{"formula": "FePd8CuNi", "sg": "Cm", "xc": "HSE12s", "remark": "doubtful: it includes the strain energy of another functional's geometry", "energy relative to the composition-weighted average of FePd8Cu2 and FePd8Ni2 in their C2/m forms [meV per atom]": -6.100}